Within DFT-PBEsol, Ta2MnRu in P4/mmm is found to have an average volume per atom of 15 Å^3/atom. V4Pd5Pt3 in C2 was studied in SOGGA, where its average volume per atom equals 14 Å^3/atom.